Calculated properties

r2SCAN+rVV10 run on orthorhombic BaCaSn [Pnma, orthorhombic], neutral vacant barium site (VBa), Ba-rich regime finished: E_f = 3.11 eV
r2SCAN+rVV10 run on cubic CaTeF6 [Fm-3m, cubic] finished: G = 22 GPa, modulus of elasticity = 58 GPa